RhTaGe (No. 62), start: r²SCAN | G0W0's levels and their symmetry (from r²SCAN, with HSE06's spin-orbit coupling) | margin of the class by G0W0: 0.06 eV | inversion energy by G0W0 (negative if inverted): -0.35 eV
monoclinic As2Te3, start: HSE06 | G₀W₀@HSE06 with spin-orbit coupling | margin of the class by G0W0: 0.68 eV | inversion energy by G0W0 (negative if inverted): 0.68 eV
Ag5Cl7 (P-1), start: HSE06 | G₀W₀@HSE06 with spin-orbit coupling | margin of the class by G0W0: 0.01 eV | inversion energy by G0W0 (negative if inverted): -0.02 eV
Sc2OsPb (P4/mmm) | G₀W₀@HSE06 with spin-orbit coupling | margin of the class by G0W0: 0.58 eV
Ge5Te6 (No. 12), start: HSE06 | G₀W₀@HSE06 with spin-orbit coupling | margin of the class by G0W0: 0.05 eV | inversion energy by G0W0 (negative if inverted): 0.05 eV
Ge2Se (No. 63), start: HSE06 | G₀W₀@HSE06 with spin-orbit coupling | margin of the class by G0W0: 0.29 eV | inversion energy by G0W0 (negative if inverted): -0.29 eV